According to DFT (r2SCAN), tetragonal Sr₂ScAsS₂ (I4/mmm) has a formation energy of -2.03 eV per atom.
At the r2SCAN+rVV10 level, AlVO4 (P2/c) shows a net magnetic moment of 0.00 μB per atom.